DFT results

With ωB97M-V//ωB97X-D3(BJ), we obtain for the reactant complex of the gas-phase protolysis Rh(Me-amd)(CO)2 + HBr → RhBr(CO)2 + HMe-amd (singlet; HMe-amd: N,N'-dimethylacetamidine, Me-amd: N,N'-dimethylacetamidinate) (remark: not checked against measurements) a ΔH(298 K) relative to separated reactants of -29.9 kJ mol⁻¹.
With r2SCAN+rVV10//rev-vdW-DF2, we obtain for the reaction CH4* → CH3* + H* on Si-terminated Mo3Si(110) precovered with 7.4 CH3 per nm² (supercell area of 1.35 nm²) (remark: not checked against measurements; the layer rearranges into a lower form than its reference; the layer has a lower arrangement that the search missed) a Δ_rE for separately adsorbed species of 0.72 eV.
With HSE06, we obtain for holmium-doped HfO2, monoclinic P21/c polymorph, 6.25% cation-site substitution, 1.56% of O sites vacant as compensation (zero stress, one Hf30Ho2O63 special quasirandom structure (SQS)) (remark: not checked against measurements) an average ion-clamped dielectric constant ε_∞ of 4.20.
With HSE06, we obtain for zinc-site platinum in wurtzite ZnO (space group P63mc, no. 186) (Pt off-site (neutral, 2 unpaired electrons)) a smallest eigenvalue of the on-site force-constant matrix of Pt of 7.9 eV/Å², an intermediate principal on-site spring constant k_mid of platinum of 9.7 eV/Å² and a largest eigenvalue of the on-site force-constant matrix of Pt of 14.5 eV/Å².
Calculations on an O atom (bonded to 3 In and 1 Ga; 3.32 Å from the defect) at an O vacancy holding one H (charge -1; as H on metal; the missing O was bonded to 1 In and 2 Ga; nearest metals Ga at 1.7 Å, In at 2.0 Å, Ga at 3.0 Å, Ga at 3.5 Å and Ga at 3.5 Å) in amorphous oxide of In and Ga in the atomic ratio 1:1 with r2SCAN (remark: not checked against measurements; a learned potential made the glass; it may ionize in a larger cell; metals trap two of the electrons, and in HSE06 such forms are almost never as stable as charge +1; includes a lasting rearrangement of the glass; without the cell's charged background, about 0.2 eV higher per unit of positive charge; with the core hole its sign may differ) yield an initial-state ΔBE(O 1s) vs. the O mean in the defect-free film of 0.35 eV and an O 1s binding energy shift without final-state effects, relative to the same atom in the absence of the defect of 0.09 eV.
With PBE0-D3(BJ) on r2SCAN+rVV10 geometries, we obtain for the reaction Si-O + CH3OH → Si-OCH3 + H-O of one molecule with one Si-O bond in a-SiOCN containing 11 at.% H (Si40O40N18C10H14 cell) (at one 1.68 Å bond picked for a low product, with the attacked Si bonded to 2 O, 1 N and 1 C, and the leaving O to 2 Si at an angle of 153° to the bond) (remark: the same calculation in r2SCAN+rVV10 missed its lab check on reaction energies; the glass is a bond-switching model) a ΔE_rxn (vs. free molecule + empty glass, negative = favourable) of -0.98 eV.
Calculations on the hydrogen–sulfur complex (H_i–S_As) in CuAu-I ordered GaInAs2 (space group P-4m2, no. 115) (ordered alloy, ground-state structure in each charge state) with DD-r2SCAN (remark: not checked against measurements) yield a minimum principal component of the elastic dipole tensor for q = 0 (positive = expansive) of 0.1 eV, a second-largest principal component of the elastic dipole tensor for charge state 0 (positive if the defect expands the lattice) of 0.2 eV and a largest principal value of the elastic dipole tensor in charge state 0 (positive for lattice expansion) of 5.5 eV.
With r2SCAN, we obtain for silver impurity at the CSL Σ5 (310)[001] symmetric tilt boundary in fcc iridium (energetically preferred site, 0.94 nm² of boundary area per solute atom) a distance between the silver solute and its closest iridium neighbor of 2.75 Å, an Ag solute charge from Bader analysis of 0.26 e and an Ag solute Voronoi volume of 17.7 Å^3.
With r2SCAN, we obtain for the phosphorus–magnesium complex (P_In–Mg_In) in zinc-blende InP (space group F-43m, no. 216) (charge +1, Cs symmetry, local vibrational mode: the 8th highest of 12 found about its light atoms, in a phonon gap) (remark: further local modes may be missing) a fractional contribution of the defect's magnesium atom to the kinetic energy of the mode of 0.26, a kinetic energy fraction of the mode localized on a P neighbor at 2.55 Å from the defect Mg of 0.10, a modal kinetic energy fraction (one P at 2.23 Å from the defect P) of 0.09, a fractional contribution of the defect's phosphorus atom to the kinetic energy of the mode of 0.08, a fraction of the mode's kinetic energy on one P atom 2.27 Å from the defect P (largest among 3 such atoms) of 0.08 and a fraction of the mode's kinetic energy on one P atom 2.27 Å from the defect P (2nd largest among 3 such atoms) of 0.04.
With RPBE on rescaled r2SCAN geometries, we obtain for an isolated [110] nanowire with a diameter of 0.47 nm, made of tetragonal TiAl3 (space group I4/mmm, no. 139) (tI8 D0₂₂ lattice, 6 atoms per period along the axis, as Al4Ti2) (remark: not checked against measurements; partly reconstructed from the ideal cut) an E − E_bulk per atom (0 K, μ of excess atoms set to that of metallic Ti) of 1.417 eV per atom and an excess energy normalised by nominal surface area (T = 0 K, extra atoms referred to titanium metal) of 1.66 J/m2.
Calculations on adsorbed atomic H on the (111) surface of Al (space group Fm-3m) (unreconstructed, with the B step (close-packed, with a triangular microfacet), on the vicinal (332) surface with terraces 13.1 Å wide, one H per 8.5 Å of step) with RPBE on rescaled PBEsol geometries (remark: the same calculation in r2SCAN+rVV10 missed its lab check) yield an energetic preference for the best step site over the best terrace site (positive for accumulation at steps) of 0.30 eV, a shift in step-edge energy per unit length for terrace-to-step transfer of hydrogen of -34 meV/Å, a log₁₀ of the step/terrace Boltzmann population ratio per site at 25 °C (lowest-energy site of each, dilute limit) of 5.0, a log₁₀ of the step/terrace Boltzmann population ratio per site at 200 °C (lowest-energy site of each, dilute limit) of 3.2 and a log₁₀ of the step/terrace Boltzmann population ratio per site at 400 °C (lowest-energy site of each, dilute limit) of 2.2.
With rev-vdW-DF2, we obtain for a 5-atom Pd cluster on bare rutile TiO2(110) (unreacted with the surface) (remark: the same calculation in r2SCAN+rVV10 missed its lab check; depends on the slab's thickness) a heaped or upright minus flat-lying energy difference of -0.91 eV.